{"formula": "amorphous mixed oxide of indium, gallium and zinc in the atomic proportions 2:1:1", "case": "Zn atom (bonded to 3 O; to 4 O without the defect; 1.79 Å from the defect) at an O vacancy (charge 0; the missing O was bonded to 3 In and 1 Zn; nearest metals Zn at 1.8 Å, In at 1.9 Å, In at 2.1 Å, In at 2.2 Å and In at 3.6 Å)", "xc": "r²SCAN", "remark": "not checked against measurements; a learned potential made the glass; includes a lasting rearrangement of the glass; with the core hole its sign may differ", "Zn 1s binding energy shift in the initial-state approximation, relative to the Zn mean in the pristine film [eV]": 0.47, "initial-state contribution to the Zn 1s binding energy shift, referenced to the same atom with no defect present [eV]": 0.58}
{"formula": "hexagonal Co", "sg": "#194", "case": "(01-14) surface plane, vicinal to (0001), no surface reconstruction", "lab value": "Co (Fm-3m): mean surface energy 2.282 J/m² (high temperature, near melting point)", "xc": "r2SCAN+rVV10 on rescaled PBEsol geometries", "remark": "not checked against measurements", "surface energy σ [J/m²]": 2.92}
{"formula": "NF3 adsorbed on β-Si3N4(0001) with 6.0 NH2 and 6.0 NH per nm²", "case": "coverage 0.67 per nm², intact", "xc": "r2SCAN+rVV10", "closest-contact distance between adsorbate N and surface N atoms not bonded to each other [Å]": 3.06, "largest Δd(F-N) on adsorption [Å]": 0.008}
{"formula": "O2 adsorbed on Ru(0001) precovered with 11.8 O per nm²", "case": "1.02 nm² cell", "xc": "rev-vdW-DF2", "net adsorbate charge (Bader partitioning of the electron density) [e]": -0.76, "adsorbate-induced work function change [eV]": 0.21, "highest adsorbate normal-mode frequency (harmonic approximation) [cm⁻¹]": 719}
{"formula": "cubic Rh", "sg": "#225", "case": "interstitial C atom at an intrinsic stacking fault (ISF) on (111)", "xc": "PBEsol on r2SCAN geometries", "remark": "not checked against measurements", "segregation energy at the lowest-energy site in the fault (negative = bound) [eV]": 0.205, "minimum segregation energy among sites near the fault, negative if attractive [eV]": 0.013}
{"formula": "amorphous InGaZnO4 of low density (5.53 g/cm³)", "case": "Ga atom (bonded to 4 O; 3.66 Å from the defect) (the higher in coupling of 2 such) at an O vacancy holding one H (charge +1; as H on metal; the missing O was bonded to 3 Ga and 1 Zn; nearest metals Ga at 2.1 Å, Zn at 2.2 Å, Ga at 2.4 Å, Ga at 2.5 Å and Ga at 3.1 Å)", "xc": "LAK on r2SCAN geometries", "remark": "such values missed their lab check; a learned potential made the glass; the structure isn't a minimum in HSE06", "C_Q (e²qQ/h) of ⁷¹Ga [MHz]": -17.0}
{"formula": "HfCp2Cl2 adsorbed on amorphous Si2N2O with 1.7 NH2, 3.4 OH and 3.4 NH per nm²", "case": "coverage 0.85 per nm², intact", "xc": "r2SCAN+rVV10", "remark": "one small patch, and a learned potential made the glass; the surface is metastable, as it has a lower form", "Bader net charge on the adsorbed molecule or its fragments [e]": 0.02, "vacuum-level change caused by the adsorbate [eV]": 0.54}
{"formula": "electron-attachment-induced NH3 loss from gas-phase GaCl2(NH3) giving GaCl2⁻", "xc": "ωB97M-V//ωB97X-D3(BJ)", "remark": "not checked against measurements", "thermodynamic threshold (T = 0 K) [eV]": -2.20}
{"formula": "HF adsorbed on hydroxylated tetragonal SrTiO3(001), SrO-terminated, with 3.3 OH bridging two Sr and 3.3 lattice OH per nm²", "case": "coverage 0.83 per nm², reacted: split into F (on Sr) and H (on O), 1 F-H bond opened", "xc": "r2SCAN+rVV10", "remark": "the real surface's reconstruction is left out; the surface is metastable, as it has a lower form", "non-local van der Waals contribution to the adsorption energy [eV]": -0.09}
{"formula": "the gas-phase reaction SiF3(NEtMe) → SiHF3 + MeN=CHMe", "xc": "r2SCAN-D4//PBE0-D3(BJ)", "remark": "not checked against measurements", "reaction enthalpy change, ΔH_rxn (298 K) [kJ/mol]": 149.5}
{"formula": "(100) ScF3 at the fivefold site", "case": "reaction Sc(OCH3)2* + F* + CH3OH(g) → Sc(OCH3)3* + HF(g) at a top Sc atom (originally bonded to 5 F), 1.62 nm² surface cell", "xc": "ωB97M-V//r2SCAN+rVV10", "remark": "not checked against measurements; a state may be metastable", "reaction energy of ligand uptake [eV]": 0.75}
{"formula": "gaseous IrMeF2", "case": "name: difluoro(methyl)iridium", "xc": "binary-encounter-Bethe (BEB) theory on Hartree-Fock orbitals with an ωB97M-V threshold", "remark": "not checked against measurements; Hartree-Fock's electronic state may differ from DFT's", "total cross section for ionization by electron impact at 70 eV [Å²]": 9.13, "total cross section for ionization by electron impact at 100 eV [Å²]": 9.41, "total cross section for ionization by electron impact at 200 eV [Å²]": 8.16, "total cross section for ionization by electron impact at 500 eV [Å²]": 5.17, "total cross section for ionization by electron impact at 1000 eV [Å²]": 3.23}